Calculated properties

Task: estimate the LDA result for the (110) surface plane of Ti3InAl2 [P4/mmm, no. 123] (8.1 Å thick film).
Answer: calculated band gap 0.00 eV

Task: estimate the r2SCAN+rVV10 result for a neutral Nb vacancy in NbCr [Pm-3m] (32-atom cell, Cr-rich).
Answer: formation energy 5.36 eV

Q: What does LDA give for the (100) surface plane of Mg2LaZn2 [I4/mmm, no. 139] (4.3 Å thick film) (remark: doubtful: it includes the strain energy of another functional's geometry)?
A: The surface energy is 1.02 J/m2.

Q: What does r2SCAN+D3(BJ) give for neutral V_In in NbAgIn2 [P4/mmm, no. 123] (calculated in a cell of 32 atoms)?
A: The density of states within about 0.4 eV of the Fermi level is 0.352 states/eV per atom.

Task: estimate the PBEsol result for the (110) surface plane of Mg2ScZn [P4mm, no. 99] (13.3 Å thick film).
Answer: density of states within about 0.2 eV of the Fermi level 0.811 states/eV per atom

Q: What does TASK give for a two-dimensional structure of Mo2S2SeTe [C2/m, no. 12] (N = 2 layers) (remark: doubtful)?
A: The electron effective mass is 0.59 m_e.

Task: estimate the r2SCAN result for the (110) surface plane of RhCu4Al5 [P4/m, no. 83] (4.6 Å thick film).
Answer: calculated band gap 0.00 eV

Q: What does optB88-vdW give for the (10-10) surface plane of Mo3Co3Al2 [R32, no. 155] (8.0 Å thick film)?
A: The density of states within about 0.2 eV of the Fermi level is 1.091 states/eV per atom.

Task: estimate the PET-OMat-S (machine-learned potential) result for Bi_Mg (site 1 of 3) in Mg3CdZn4S8 [P3m1, no. 156] (1 out of 9).
Answer: substitution energy 3.84 eV

Task: estimate the LDA result for Zn3SeTe2 [P6_3mc, no. 186].
Answer: hole mass (harmonic mean over directions) 0.189 m_e

Task: estimate the r2SCAN+rVV10 result for a neutral Nb vacancy in NbOBr3 [P-421m] (40-atom cell, from the pure elements) (remark: doubtful: it includes the strain energy of another functional's geometry).
Answer: formation energy 9.45 eV

Q: What does HSE06 give for La2Sc2Bi2P [I4/mmm, no. 139]?
A: The calculated band gap is 0.00 eV.